{"compound": "SnCd2S3", "space_group": "P-3m1", "method": "GGA-PBEsol", "remark": "without LO-TO splitting", "highest zone-center phonon frequency [cm-1]": 252}